transition-state theory on rev-vdW-DF2//r²SCAN+rVV10 (no better than guessing on published processes) run on bare Mo(110) versus amorphous SiO2 with 4.1 OH per nm², initial uptake of MoOCl4 after the inhibitor butanal (100 Pa; a layer with a one-molecule gap in each cell wherever it stays), precursor at 10 Pa (remark: this method missed its lab check on sticking probabilities; first steps on ideal surfaces, not a film's selectivity; one patch of a glass that a learned potential made; the limits are for a further step that takes 1 s or no time; the slab has a lower form; this approach missed its lab check on selectivity; uptake on Mo(110) is rough) finished: minimum log10 ratio of the uptake rate on Mo(110) to that on SiO2 at 250 °C = -1.0, minimum log10 ratio of the uptake rate on Mo(110) to that on SiO2 at 400 °C = -3.6, minimum log10 ratio of the uptake rate on Mo(110) to that on SiO2 at 550 °C = -5.3, upper limit of log10 of the uptake rate on Mo(110) over that on SiO2 at 250 °C = 2.3, upper limit of log10 of the uptake rate on Mo(110) over that on SiO2 at 400 °C = 2.7, upper limit of log10 of the uptake rate on Mo(110) over that on SiO2 at 550 °C = 2.7